Computed values

We ran HSE on Ga(In)-Mo(In) in c-In2O3 (charge +2, spin 1/2, on the In site with 6 O at a mean 2.19 Å and the In site with 6 O at a mean 2.19 Å, about C1 symmetry, nucleus: In with 6 O at 2.14 to 2.34 Å, 3.39 Å from the atom with the most spin) and found that its NQCC of ¹¹⁵In is 188 MHz, its asymmetry parameter η is 0.63, its atomic spin population (Voronoi partitioning) is 0.003 electrons, its s-projected spin magnetization within the atom's PAW sphere is 0.002 electrons and its site-projected net spin of p character (PAW sphere) is 0.001 electrons.